Simulation summary

1. amorphous In-Ga-Zn oxide (In:Ga:Zn = 4:1:1), defect-free, quenched sample 4: LAK ΔSCF on r²SCAN geometries (remark: such values missed their lab check; a learned potential made the glass) change in the mean O 1s − In 3d binding energy difference relative to crystalline In2O3 0.00 eV, average O 1s − Ga 2p core-level binding energy difference minus that of crystalline β-Ga2O3 -0.51 eV, change in the mean O 1s − Zn 2p binding energy difference relative to crystalline ZnO -0.52 eV
2. amorphous In-Zn oxide (In:Zn = 1:3), defect-free, quenched sample 2: r²SCAN ΔSCF (remark: such values missed their lab check; a learned potential made the glass) change in the mean O 1s − In 3d binding energy difference relative to crystalline In2O3 0.03 eV, change in the mean O 1s − Zn 2p binding energy difference relative to crystalline ZnO -0.44 eV